According to r2SCAN+SOC, PtAgHg3Cu3 [Pmmm] (remark: doubtful: it includes the strain energy of another functional's geometry) has an energy of mixing ΔE_mix (reference states: PtHg₄Cu₃ and PtAg₄Cu₃, both in space group Pmmm) of -11.11 meV/atom.